1. tetragonal Hf2GaSb3 (P-4m2, #115): DFT (LDA) (remark: without LO-TO splitting) ω_max(Γ) 205 cm⁻¹
2. Pd9InSn2 (P-3m1): DFT (LDA) (remark: doubtful: it includes the strain energy of another functional's geometry) mixing enthalpy with respect to Pm-3m Pd3Sn and Pm-3m Pd3In 1.087 meV per atom